Simulation summary

Calculations on the reaction RuCpEt(CO)2 → Ru(C5H5)Et(CO)* + CO (RuCpEt(CO)2 = dicarbonyl(cyclopentadienyl)(ethyl)ruthenium) at a full inhibitor layer of (dimethylamino)trimethylsilane (bound by SiMe3(NMe2) + H* → SiC3H9* + C2H7N; 0.7 per nm²) on methylated amorphous SiO2 (a model of SiOCH), with 2.8 Si-CH3 and 1.4 OH per nm² (1.45 nm² cell) with HSE06-D3(BJ)//r2SCAN+rVV10 (remark: not checked against measurements; an unconfirmed saddle; one patch of a glass that a learned potential made; the slab may have a lower form) yield a transition-state level, with the zero of energy at the separated reactants of 1.67 eV, an activation barrier from the adsorbed state of 2.37 eV and an inhibitor-induced shift in transition-state energy (inhibited minus uninhibited surface, each at its best site) of 0.26 eV. Calculations on the reaction Hf(OtBu)4 → C16H35HfO4* + H* (by C-H scission; Hf(OtBu)4 = tetrakis(tert-butoxo)hafnium) at a full inhibitor layer of trimethoxy(propyl)silane (bound by Si(nPr)(OMe)3 → SiC6H15O3* + ½ H2; 1.9 per nm²), less one molecule per cell, on bare Ru(0001) (1.57 nm² cell) with rev-vdW-DF2//r2SCAN+rVV10 (remark: not checked against measurements) yield a transition-state level, with the zero of energy at the separated reactants of -0.23 eV, an activation barrier from the adsorbed state of 0.78 eV, an inhibitor-induced shift in transition-state energy (inhibited minus uninhibited surface, each at its best site) of 1.31 eV and an energy of the adsorbed products relative to the separated reactants of -1.12 eV.